First-principles data

Task: estimate the GGA-PBEsol result for atomic chlorine adsorbed on the (110) surface of AlNi (#221) (unreconstructed (5 4 -1), [1-11]-oriented steps, w = 10.5 Å, step-site Cl at 1 per 9.9 Å of step, coordination 1 Al(edge) + 1 Ni(edge)).
Answer: height relative to the unrelaxed step edge, lesser of its 2 distinct values 1.58 angstrom, maximum of the 2 distinct heights above the unrelaxed step edge 1.61 angstrom, horizontal offset from the bulk-terminated step edge towards the lower terrace, smallest of its 2 distinct values 0.69 angstrom, offset from the unrelaxed step edge towards the lower terrace, higher of its 2 distinct values 0.78 angstrom, minimum Cl–Al separation (smallest of its 2 different values) 2.23 angstrom and minimum Cl–Al separation (largest of its 2 different values) 2.24 angstrom